Calculated properties

crystal & case & method & remark & activation volume for migration (positive when the barrier increases with pressure) [Å^3] & biaxial strain sensitivity of the activation energy for migration, (001) plane, tension positive, signed minimum over orientations [meV/%] & biaxial strain sensitivity of the activation energy for migration, (001) plane, tension positive, signed maximum over orientations [meV/%] & minimum strain derivative of the migration barrier over orientations, uniaxial stress along [110] (tensile strain positive) [meV/%] & maximum strain derivative of the migration barrier over orientations, uniaxial stress along [110] (tensile strain positive) [meV/%] \\
\hline
germanium (Ge) & Sb interstitial migration, path: the lowest for long-range travel, charge +1 & DFT-HSE06 & a rival form or path lies close; the same calculation in r2SCAN missed its lab check & 3.5 & -89 & 14 & -100 & 51 \\